Compound, Symmetry, System, Theory, Remark, no. of unpaired electrons for defect charge 0, no. of unpaired electrons for defect charge -1
AgAlMg2Se4, #121, Mg-on-Al antisite defect (MgAl), r2SCAN+rVV10 with HSE06 band edges, further charges may be stable, 1, 0.00